Simulation summary

Within r²SCAN, eta2-AlCu (010) (space group No. 12) (remark: on (010), N next to Al and Cu, H to Al) is found to have an energy of NH3's fragments side by side in r2SCAN of -0.73 eV. TlCl₂ (space group No. 88) was studied in HSE, where its calculated band gap equals 2.97 eV.